AuO2 (Fm-3m) by MACE-MPA-0 (machine-learned potential) → lowest optical phonon frequency at Γ (imaginary shown as negative) 311.1 1/cm
Ba3HfSn2O9 (P4/mmm) by MACE-MPA-0 (machine-learned potential) → lowest optical phonon frequency at Γ (imaginary shown as negative) 68.07 1/cm
MgHfBi2 (R-3m) by PET-OMAD-S (machine-learned potential) → lowest optical phonon frequency at Γ (imaginary shown as negative) 81.80 1/cm
anti-K2NiF4-type Ca4As2O by r2SCAN+rVV10 → lowest optical phonon frequency at Γ (imaginary shown as negative) 108.7 1/cm
fluorite-type BaCl2, uniaxial strain ∥ [001]: +1.5% by DFT (PBEsol) → lowest optical phonon frequency at Γ (imaginary shown as negative) 128.5 1/cm, mean high-frequency relative permittivity 3.020
alpha-B (R-3m), -1.6% biaxial strain in the (10-10) plane by DFT (PBEsol) → lowest optical phonon frequency at Γ (imaginary shown as negative) 487.8 1/cm, mean high-frequency relative permittivity 9.560, long-wavelength index of refraction (isotropic average) 3.092 [experimental value: unstrained B (beta-rhombohedral, R-3m): electronic permittivity = 8.4 (polycrystal, short-wavelength side of the 21 um absorption band); unstrained B (phase not stated): refractive index = 3.4]
SiGe (P3m1) by PET-OMat-S (machine-learned potential) → lowest optical phonon frequency at Γ (imaginary shown as negative) 58.03 1/cm
cubic Ag2O by PBE+SOC → lowest optical phonon frequency at Γ (imaginary shown as negative) 30.85 1/cm